DFT results

PBEsol ΔSCF on r²SCAN+rVV10 geometries predicts that a surface Ti atom (bonded to 5 N, and to C of the adsorbate; level with the adsorbate-free surface's top heavy atom; one of 2 alike) beside intact adsorbed hexafluorobutadiene on bare, unpassivated (100) TiN (surface coverage 0.86 nm⁻²) (remark: its lab check passed, but had no case like this; partly dissociated, with a bond stretched by over 18%; at best metastable, as a reacted form is lower) has a core-level Ti 2p3/2 binding-energy shift (relative to the substrate's own line) of 0.10 eV.
RPBE ΔSCF on r²SCAN+rVV10 geometries predicts that a surface Ti atom (bonded to 8 Si, and to N of the adsorbate; 0.2 Å above the adsorbate-free surface's top heavy atom; one of 2 alike) beside intact adsorbed SiH2(NEt2)2 on bare C54-TiSi2(001) (coverage 0.64 per nm²) (remark: its lab check passed, but had no case like this; the thin slab distorts; the surface is metastable, as it has a lower form; partly dissociated, with a bond stretched by over 18%) has a core-level Ti 2p3/2 binding-energy shift (relative to the substrate's own line) of 0.72 eV.